First-principles data

| compound | symmetry | method | volume [Å³ per atom] |
|---|---|---|---|
| Rh<sub>3</sub>IrW<sub>2</sub>O<sub>12</sub> | No. 35 | r2SCAN+U | 10.8 |
| MnAl<sub>3</sub>N<sub>4</sub> | No. 215 | DFT (r2SCAN) | 10.8 |